Computed values

[HSE03] AuLa2 (space group Pnma, #62), (001) slab, 18.8 Å thin film: calculated VBM–CBM gap = 0.00 eV
[DFT-HSE06] BrK5O2Pd (space group P4/mmm, #123), cesium-on-potassium substitution (CsK) (10-fold site), 1/20 substitution (remark: doubtful: it includes the strain energy of another functional's geometry): substitution energy = 0.17 eV
[DFT (LDA)] La5OSi3 (space group P63/mcm, #193): DOS near EF (about ±0.4 eV) = 0.684 states/eV per atom
[DFT-PBEsol] Ga3PtRu2 (space group P4/mmm, #123), neutral gallium-on-ruthenium antisite defect (GaRu), 24-atom cell, μi = μi(pure element): formation enthalpy = 1.12 eV
[DFT-r2SCAN] Nb2Pd9Y (space group P4/mmm, #123): cell parameter a = 3.984 Å, unit-cell edge length c = 12.02 Å
[DFT-r2SCAN] rutile-type IrO2, vanadium-on-iridium substitution, 1/8 substitution (remark: doubtful): substitution energy = -5.01 eV
[DFT (LDA)] CsHO (space group Pnma), (100) surface, 4.4 Å film: IP = 3.89 eV
[DFT-PBEsol] Sr2RuH6 (space group Fm-3m), (110) surface, 10.6 Å film: surface formation energy = 0.76 J/m²
[optPBE-vdW] Cu4GeS3SeSnTe4Zn2 (space group Cm, #8) (remark: doubtful: it includes the strain energy of another functional's geometry): E_f = -0.29 eV atom⁻¹
[r2SCAN+rVV10] Ir2P2Sr (space group P32, #145), nickel-on-iridium substitution (NiIr) (site 2 of 2), 1/18 substitution: substitution energy = 0.68 eV
[rMS-RPBEl] CaLa3Pt2 (space group Pmc21, #26), neutral missing lanthanum atom (VLa) (site 1 of 3), 24-atom simulation cell: DOS near EF (about ±0.4 eV) = 0.905 states/eV per atom
[DFT-r2SCAN] Co8Ti (space group I4/mmm, #139), neutral missing cobalt atom (VCo) (next to 10 Co and 2 Ti), 27-atom simulation cell (remark: doubtful): mean radial displacement of the defect's first coordination shell (positive outward) = -0.015 Å, maximum host-atom displacement Δr_max = 0.167 Å